Calculations on a 2D sheet of HfZrS2Se2 (P21/m) (4 layers thick) with rVV10 yield a cleavage energy of 0.39 J/m².
With DFT-PBEsol, we obtain for Sn2HgS3 (100) (I4/mmm) (3.9-Å-thick slab) a surface energy of 0.27 J/m².
With DFT-PBEsol, we obtain for half-Heusler ScNiSb (110) (12.8-Å-thick slab) an ionization potential of 3.91 eV.
Calculations on La6AgAuO12 (C2/m) with HSE12 yield an onset of strong absorption (10 per μm) of 3.922 eV, a reflectance at 589 nm of 13.99 %, a refractive index at 589 nm of 2.195, an extinction coefficient at 589 nm of 0.000, a refractive index at 193 nm of 2.168 and an extinction coefficient at 193 nm of 0.344.
With EV93, we obtain for hexagonal perovskite Ba5Ta4O15 a calculated widest gap near the Fermi level of 3.478 eV and a calculated gap between filled and empty levels of 3.478 eV. In experiments on Ba5Ta4O15 (P-3m1), the optical gap is 4.06 eV (undoped).
Calculations on Mg replacing Co in Co2HfSi2 (I4/mmm) (sublattice concentration 1/10) with DFT-HSE06 yield a density of states within about 0.4 eV of the Fermi level of 0.310 states/eV per atom.
With DFT-r2SCAN, we obtain for Al replacing Au in A15 V3Au (sublattice concentration 1/8) a density of states within about 0.4 eV of the Fermi level of 1.211 states/eV per atom.
Calculations on RuCuAl4 (100) (P4/nbm) (11.9-Å-thick slab) with DFT-r2SCAN yield a work function of 4.33 eV.
With DFT-r2SCAN, we obtain for TiVS3 (P21/m) a calculated band gap of 0.00 eV.
With DFT-r2SCAN, we obtain for a neutral S vacancy (6-fold site) in CsFe2S3 (C2/m) (24-atom cell) a net spin moment of the cell of 0.000 μB and a largest spin moment on one atom of 2.858 μB.
With DFT-PBEsol, we obtain for a (100) thin film of BaTiNiAs2 (roughly 12 Å in thickness, outermost Ti sites occupied by Hf) a mean distance to the nearest neighbour of 2.597 Å, a height between the outermost atoms of 10.21 Å and a distance from a replaced site to the nearest atom of the rest of the film of 2.545 Å.
Calculations on YMoN3 (001) (C2/c) (11.5-Å-thick slab) with HISS+SOC yield a calculated band gap of 2.88 eV.
Calculations on MnFeS3 (P21/m) with DFT-PBEsol yield a lowest optical phonon at the zone centre (negative if imaginary) of 121.3 cm⁻¹.
With BEEF-vdW, we obtain for a (110)-oriented surface of cerium disilicide (CeSi2) (I41/amd) (5.7-Å-thick slab) (remark: doubtful: the average over energy may be far from the value at the Fermi level itself, and can even change the other way) a density of states within about 0.2 eV of the Fermi level of 2.725 states/eV per atom.
With HSE06+D3, we obtain for a sheet of CuF3 (C2/m) (2 layers) an ionization potential of 11.81 eV.
Calculations on Pt substituting for Au in Ca4AuGa3 (Pmm2) (1 in 4) with DFT-HSE06 yield a density of states within about 0.4 eV of the Fermi level of 0.496 states/eV per atom.